NiAgCu₄Al₂ (#160)
functional: HSE06
D(E) averaged from about 0.4 eV below to about 0.4 eV above E_F: 0.221 states/eV per atom

V6Ga2C (I4/mmm), (101) surface, 17.6 Å film
functional: r2SCAN
avg. NN distance r_NN: 2.143 Å
vertical distance between the film's topmost and bottommost nuclei: 16.27 Å
shortest nearest-neighbor distance: 1.894 Å